Compound & Symmetry & Case & Method & Remark & Result \\
\hline
trigonal Al$_2$InScO$_6$ & No. 164 & (01$\bar{1}$3) face & DFT-r2SCAN & - & ionization energy 6.78 eV \\
monoclinic Ta$_3$O$_6$N & No. 8 & (20$\bar{1}$) face & DFT-r2SCAN & may be polar & surface energy 1.36 J/m² \\
Nd7ThRu8O24 & Pm & - & DFT-r2SCAN & - & formation energy -2.39 eV per atom \\
orthorhombic Hg$_2$OsReHf$_3$ & No. 63 & - & DFT-r2SCAN & - & bulk modulus 126 GPa \\
CaGaAlSiN4 & P31 & (0001) surface & DFT-r2SCAN & - & surface energy 1.94 J/m² \\
GeMoO5 & P4/n & - & DFT-HSE06 & - & calculated least direct gap 4.21 eV \\
MnFeSi2N4 & Pc & - & DFT-r2SCAN & - & density 4.40 g/cm³; energy above competing phases 40 meV/atom; cohesive energy 5.43 eV/atom \\
ZrPtGe & Pnma & - & DFT-r2SCAN & - & calculated band gap 0.00 eV \\
monoclinic Ni$_2$Co$_2$MoNb$_3$Si$_4$ & No. 6 & - & DFT-r2SCAN & - & volume 13.1 Å³ per atom \\
defect chalcopyrite Al$_2$CdTe$_4$ & - & (110) face & r2SCAN+rVV10 & may be polar & surface energy 0.60 J/m² \\
tetragonal zircon bismuth orthovanadate & No. 141 & - & DD-r2SCANH with spin-orbit coupling & - & calculated band gap 3.96 eV \\
tetragonal Ta$_3$Se & No. 133 & - & r2SCAN+rVV10 & - & density 15.17 g/cm³; energy above competing phases 224 meV/atom; cohesive energy 7.12 eV/atom; states at Fermi level 0.47 per eV per atom \\
orthorhombic AlZn$_2$CuS$_4$ & No. 31 & - & DFT-HSE06 & - & calculated band gap 3.22 eV \\
cubic SnTiOs$_2$ & No. 225 & (311) face & r2SCAN+rVV10 & - & work function 4.28 eV \\
monoclinic Ba$_2$C$_3$ & No. 12 & - & DFT-HSE06 & - & calculated least direct gap 0.77 eV; calculated band gap with spin-orbit coupling 0.77 eV \\
cubic Y$_4$Ca$_3$F$_{18}$ & No. 217 & - & DFT-r2SCAN & - & formation energy -4.33 eV per atom \\
CsBe2ScAl6V2O18 & R-3m & - & DFT-r2SCAN & - & bulk modulus 59 GPa \\
InAlTe2 & I4/mcm & - & DFT-HSE06 & - & calculated band gap 0.30 eV \\
tetragonal ZrBi$_2$O$_4$Se & No. 123 & - & DFT-r2SCAN & - & electronic permittivity by r2SCAN 9.45 \\
monoclinic GaInCu$_2$Te$_2$Se$_2$ & No. 5 & - & r2SCAN+rVV10 & - & formation energy -0.41 eV per atom \\
orthorhombic PbTc$_2$Mo$_4$W$_7$ & No. 63 & - & r2SCAN+rVV10, for its lowest face & - & surface energy 0.38 J/m²; work function 4.59 eV \\
orthorhombic GeMoO$_4$ & No. 65 & (010) face & r2SCAN+U & - & ionization energy 6.00 eV \\
Be2 Cs2 Te4 Zn1 & Ibam & - & r2SCAN+rVV10 & - & formation energy -0.80 eV per atom \\
orthorhombic InZn$_2$LiSeS$_3$ & No. 31 & - & r2SCAN+rVV10 & - & bulk modulus 57 GPa \\
orthorhombic Hf$_5$Si$_4$ & No. 62 & - & DFT-r2SCAN & - & bulk modulus 153 GPa \\
KNbN2 & Pbca & - & DFT-r2SCAN & - & bulk modulus 52 GPa \\
cubic PtFe$_2$Si & No. 216 & (210) face & DFT-r2SCAN & - & surface energy 1.86 J/m² \\
tetragonal Pd$_{27}$Rh$_3$Y$_{10}$ & No. 87 & - & DFT-r2SCAN & - & magnetic moment 0.05 μB per atom \\
monoclinic AcBaSiO$_3$N & No. 14 & (001) face & DFT-r2SCAN & - & surface energy 1.03 J/m² \\
monoclinic PSeBr & No. 14 & - & r2SCAN+rVV10 & - & density 3.81 g/cm³; energy above competing phases 17 meV/atom; cohesive energy 2.77 eV/atom \\
Rb4NaIn2TaSe8 & P42/nmc & - & r2SCAN+rVV10 & - & mean surface energy of the equilibrium shape 0.37 J/m²; share of the equilibrium shape on its main form of face 33 %; flatness of the equilibrium shape 1; elongation of the equilibrium shape 1.61; sphericity of the equilibrium shape 0.92; formation energy of a 5 nm particle -1.095 eV per atom \\
rhombohedral MnZrB$_2$O$_6$ & No. 148 & (10$\bar{1}$4) face & r2SCAN+U & - & surface energy 0.95 J/m² \\